{"compound": "orthorhombic SnGe2C", "space_group": "Pmm2", "method": "PBEsol", "average DOS within approximately ±0.4 eV of the Fermi level [states/eV per atom]": 0.290}
{"compound": "ZnHg2S3", "space_group": "Cc", "method": "Stillinger-Weber (force field)", "Voigt–Reuss–Hill shear modulus [GPa]": 22.50, "isotropic Young's modulus in the Voigt–Reuss–Hill (VRH) scheme [GPa]": 61.07, "ν_VRH": 0.357, "speed of sound (longitudinal, polycrystalline) [km s⁻¹]": 3.887, "aggregate shear-wave velocity VS [km s⁻¹]": 1.832, "θD^el [K]": 215.1}
{"compound": "laitakarite (Bi4Se2S)", "method": "r2SCAN+D3(BJ)", "remark": "without LO-TO splitting", "highest-frequency Γ mode without LO–TO splitting [cm^-1]": 217}
{"compound": "tetragonal Zn2Au3", "space_group": "I4/mmm", "method": "mBEEF", "average DOS within approximately ±0.2 eV of the Fermi level [states/eV per atom]": 0.242}
{"compound": "cubic MoLiCs2F6", "space_group": "Fm-3m", "method": "Hartree-Fock", "frequency of the lowest Γ-point optical mode (negative values denote imaginary frequencies) [cm^-1]": -141.3}
{"compound": "Rb3Al2GaBi3H3", "space_group": "R3", "method": "evGW@r2SCAN", "calculated lowest direct bandgap [eV]": 1.115}
{"compound": "orthorhombic PbCu2S2Se", "space_group": "Imm2", "method": "r2SCAN", "calculated electronic band gap [eV]": 0.00}
{"compound": "orthorhombic RuAsP", "space_group": "Pmn21", "system": "+1% biaxial strain in the (001) plane", "method": "PET-OMat-S+D3(BJ) (machine-learned potential)", "atomic volume [Å³/atom]": 15.6}
{"compound": "monoclinic ordered Na0.25Li0.75HSe", "space_group": "C2", "method": "PBEsol+D3", "hole effective mass mh* harmonically averaged over directions [m0]": 0.893}
{"compound": "Ir2Te", "space_group": "P63/mmc", "method": "HISS", "atomic volume [Å³/atom]": 18.2}
{"compound": "tetragonal AlWMo2", "space_group": "P4/mmm", "method": "PET-OMAD-S (machine-learned potential)", "elastic stiffness c44 [GPa]": 88.99, "ν_VRH": 0.357, "speed of sound (longitudinal, polycrystalline) [km s⁻¹]": 5.323, "aggregate shear-wave velocity VS [km s⁻¹]": 2.511, "θD^el [K]": 339.8}
{"compound": "hexagonal Al3CoRu2Ti3", "space_group": "P-62m", "method": "r2SCAN", "atomic volume [Å³/atom]": 14.5}